First-principles data

compound & symmetry & case & theory & remark & result & experiment \\
\hline
Pd3Ni4 & Imm2 & spin-restricted & r2SCAN meta-GGA & - & mean density of states in a window of roughly ±0.4 eV centred on EF 2.033 states/eV per atom & - \\
MoN & Pnma & - & RPA@r2SCAN & - & formation energy per atom -0.42 eV atom⁻¹ & MoN (phase not stated): formation enthalpy -17 kcal/mol, or -0.369 eV/atom \\
RuPd2Si4 & R-3m & on the lattice of RuNi2Si4 & r2SCAN meta-GGA & - & mean density of states in a window of roughly ±0.2 eV centred on EF 0.321 states/eV per atom & - \\
InAgTeSe & P2/m & - & DFT (PBEsol) & - & average volume per atom 24.5 Å3/atom & - \\
CsCuBr3 & I4/mmm & - & r2SCAN meta-GGA & - & elastic constant C11 35.21 GPa; elastic constant C12 10.36 GPa; elastic constant C13 7.56 GPa; elastic constant C33 28.10 GPa; elastic constant C44 10.48 GPa & - \\
CaZnAsI & R-3m & strained +3.6% in shear between [1-100] and [0001] & DFT-LDA & - & electron effective mass m* 0.14 m_e & - \\
HfZrTi2As2 & I4mm & - & vdW-DF-cx & - & mean density of states in a window of roughly ±0.4 eV centred on EF 0.598 states/eV per atom & - \\
NbVO5 & P4/nmm & - & r2SCAN meta-GGA & - & calculated electronic band gap 2.07 eV & - \\
Y2C3N6 & C2/m & uniaxial strain ε = +1% along [010] & HSE06 hybrid DFT & - & lattice parameter a 14.24 Å; b-axis lattice constant 3.824 Å; lattice parameter c 5.200 Å; density 3.514 g/cm^3; mean distance to the closest neighbouring atom 1.421 Å; shortest Y nearest-neighbour distance 2.333 Å & - \\
MgScAl6 & P4/mmm & ε_biax = +1% in the (001) plane & PET-OMAD-S (machine-learned potential) & - & average volume per atom 17.4 Å3/atom & - \\
C8H26Al2N4 & P-1 & at a pressure of 1.5 GPa & evGW0@r2SCAN & - & calculated Eg^dir 6.622 eV & - \\
hexagonal perovskite BaNiO3 & - & ε_biax = +2% in the (0001) plane & MN15-L & doubtful & harmonic mean of the directional hole effective masses 2.599 m_e & - \\